Calculated properties

1. hydroxylated α-quartz SiO2(10-10) with 7.6 vicinal silanols nm⁻², etch step (*O)3Si(OH) + HF(g) → (*O)2SiF(OH) + *OH (HF breaking the Si-O back bond), 1.31 nm² surface cell: transition-state theory on HSE06-D3(BJ)//r²SCAN+rVV10 with a ωB97M-V cluster correction (remark: r2SCAN+rVV10 missed its lab check on barriers) log10 of the rate of crossing the barrier in s⁻¹ (from the gas at 1 Torr, per free site, 25 °C) -22.3, log10 of the rate of crossing the barrier in s⁻¹ (from the gas at 1 Torr, per free site, 250 °C) -11.8, log10 of the rate of crossing the barrier in s⁻¹ (from the gas at 1 Torr, per free site, 600 °C) -6.2, log10 of the rate constant of crossing the barrier in s⁻¹ (from the adsorbed state, 25 °C) -22.2, log10 of the rate constant of crossing the barrier in s⁻¹ (from the adsorbed state, 250 °C) -7.4, log10 of the rate constant of crossing the barrier in s⁻¹ (from the adsorbed state, 600 °C) 0.5